hexagonal Hf2NiAl3 (P6_3/mmc), neutral Ni vacancy, calculated in a cell of 36 atoms by AM05 → DOS near E_F (about ±0.4 eV) 0.846 states/eV per atom
TlSe-type InGaSe2 (I4/mcm), Hg substituting for Ga, 1 in 8 by r2SCAN+SOC → DOS near E_F (about ±0.4 eV) 0.216 states/eV per atom
Zr2TiNbN4 (P4mm), Cl substituting for N (next to 4 Nb, 1 Ti and 1 Zr), 1 in 16 by PBEsol → DOS near E_F (about ±0.4 eV) 0.417 states/eV per atom
rhombohedral WSn3S4Se4 (R3m), P-for-S substitution (next to 3 Sn), 1 of 8 replaced by rev-vdW-DF2 (remark: doubtful: the average over energy may be far from the value at the Fermi level itself, and can even change the other way) → DOS near E_F (about ±0.4 eV) 0.433 states/eV per atom
cubic Cu6MoO8 (Pm-3), neutral He at an interstitial site, calculated in a cell of 30 atoms by r²SCAN → DOS near E_F (about ±0.4 eV) 0.388 states/eV per atom, spin polarization P close to the Fermi level 8.86 %, total magnetization of the cell 10.37 Bohr magnetons, maximum atom-resolved spin moment 1.394 Bohr magnetons
monoclinic WMoSiGe3 (Cm), neutral Ge vacancy (next to 3 Ge, 3 Mo, 2 Si and 2 W), calculated in a cell of 36 atoms by PBEsol → DOS near E_F (about ±0.4 eV) 0.346 states/eV per atom
hexagonal LaRh6Ge3As (P-6m2), Pb-for-Ge substitution, 1 of 9 replaced by PBEsol → DOS near E_F (about ±0.4 eV) 0.406 states/eV per atom
CoPd (P-6m2), Al substituting for Co (next to 9 Co and 3 Pd), 25% Al by LDA (VWN) → DOS near E_F (about ±0.4 eV) 1.012 states/eV per atom, spin polarization P close to the Fermi level -50.89 %, total magnetization of the cell 5.761 Bohr magnetons, maximum atom-resolved spin moment 1.988 Bohr magnetons